Calculated properties

We ran DFT-r2SCAN on a neutral missing germanium atom (next to 4 Ge) in cubic Ge7C (P-43m) (C-rich environment, 32 atoms per supercell) and found that its formation energy is 1.95 eV.
When a nickel atom occupying an iridium lattice site in cubic NaPbIrH6 (sodium lead iridium hydride) (F-43m) (substituted fraction x = 1/4) is calculated with AM05, the ΔE_sub is 2.39 eV.
We ran optB88-vdW on the (11-20) surface of Pt2NiCu5 (R3m) (3.9 Å film) and found that its WF is 4.81 eV.
We ran DFT (LDA) on a neutral missing sodium atom in tetragonal KNa2NiO2 (potassium sodium nickel oxide) (I4/mmm) (30 atoms per supercell) and found that its DOS within ~0.4 eV of E_F is 0.461 states/eV per atom, its spin polarisation near the Fermi level is -97.01 %, its total magnetization of the cell is 6 Bohr magnetons and its maximum site-projected spin moment is 0.842 Bohr magnetons.
When orthorhombic LaPdSiGe (Amm2) is calculated with DFT-PBEsol, the DOS within ~0.4 eV of E_F is 0.413 states/eV per atom and the mixing energy relative to LaPdGe2 and LaPdSi2 in the Cmcm structure is 9.579 meV atom⁻¹.
When the tetragonal intermetallic HfPdNi (110) surface (I4mm) (slab thickness = 9.3 Å) is calculated with DFT (LDA) (remark: doubtful: it includes the strain energy of another functional's geometry), the E_surf is 1.88 J/m2.
When a lead atom occupying an antimony lattice site in rhombohedral SbSeCl (R-3m) (substituted fraction x = 1/8) is calculated with HSE06+D3(BJ) (remark: doubtful: it includes the strain energy of another functional's geometry), the ΔE_sub is 0.02 eV.
When neutral antisite titanium on the tungsten sublattice in orthorhombic TiWB2 (titanium tungsten boride) (Pmc21) (32 atoms per supercell) is calculated with r2SCAN+SOC, the DOS within ~0.4 eV of E_F is 0.222 states/eV per atom.
When Y8Pt3PSe4 (R-3m) is calculated with DFT-r2SCAN, the unit cell dimension a is 8.047 angstrom and the cell length c is 20.81 angstrom.
When rhombohedral intermetallic Au2Ag3 (R-3m) is calculated with DFT-r2SCAN, the volume is 17.4 Å³/atom.
When the tetragonal intermetallic BaSc4Al5 (110) surface (P4/mmm) (slab thickness = 9.8 Å) is calculated with DFT-PBEsol, the WF is 3.11 eV.
We ran PET-OMat-S (machine-learned potential) on a neutral Br vacancy (4-fold site) in CsSn2Br5 (Fmmm) (32-atom cell, from the pure elements) and found that its formation energy is 2.35 eV.
When rhombohedral intermetallic CoPd2Ni (R3m) is calculated with DFT (LDA) (remark: doubtful: it includes the strain energy of another functional's geometry), the heat of formation is 0.11 eV atom⁻¹.
We ran HSE06+D3 on a sheet of TaS2H (R3m) (4 layers) and found that its cleaving energy is 0.34 J/m2.
When orthorhombic intermetallic Mn2FePtNi4 (Cmmm) is calculated with r2SCAN+rVV10, the heat of formation is -0.23 eV atom⁻¹.
We ran MS-B86bl on a tin atom occupying a germanium lattice site (3-fold site) in monoclinic Ca3Pt2Rh2Ge4 (calcium platinum rhodium germanide) (C2/m) (substituted fraction x = 1/12) and found that its DOS within ~0.4 eV of E_F is 0.392 states/eV per atom.
We ran MACE-MPA-0 (machine-learned potential) on a neutral Ti vacancy (site 3 of 3) in Ti3S5Te (P3m1) (36-atom cell, from the pure elements) (remark: doubtful: it includes the strain energy of another functional's geometry) and found that its formation energy is 3.55 eV.
When tetragonal Hf4C3N (P4/mmm) is calculated with PET-MAD-S 1.6 (machine-learned potential), the lowest optical-branch frequency at the BZ center (negative for an imaginary mode) is 98.83 cm⁻¹.
When the (100) facet of orthorhombic AgSbS2 (silver antimony sulfide) (Pnma) (slab thickness = 6.2 Å) is calculated with DFT-r2SCAN, the ionization potential is 5.63 eV.
We ran vdW-DF3-opt1 on the (100) surface of CaZrIr2Al (I-4m2) (8.4 Å film) (remark: doubtful: it includes the strain energy of another functional's geometry) and found that its E_surf is 1.57 J/m2.
We ran PET-OMat-S (machine-learned potential) on a neutral Al-on-Ir antisite (11-fold site) in Ir3Al4 (R-3m) (28-atom cell, Al-rich) and found that its formation energy is -0.82 eV.
We ran HISS on the tetragonal intermetallic Hf5Ru4Co (101) surface (P4/mmm) (slab thickness = 9.4 Å) (remark: doubtful: it includes the strain energy of another functional's geometry) and found that its E_surf is 2.92 J/m2.
When a neutral missing aluminum atom (12-fold site) in rhombohedral intermetallic In6Al7 (R-3m) (26 atoms per supercell) is calculated with HSE12s, the DOS within ~0.4 eV of E_F is 0.366 states/eV per atom.
When the rhombohedral GaAl4P2As3 (11-20) surface (R3m) (slab thickness = 4.0 Å) is calculated with r2SCAN+SOC, the ionization potential is 5.97 eV.